HSE06 + SOC run on K2Ni3S4 (Fddd), holes finished: Seebeck coefficient at 600 K (doping 1e+18 per cm³) = 704 μV/K, Seebeck coefficient at 600 K (doping 1e+19 per cm³) = 506 μV/K, Seebeck coefficient at 600 K (doping 1e+20 per cm³) = 308 μV/K, Seebeck coefficient at 600 K (doping 1e+21 per cm³) = 115 μV/K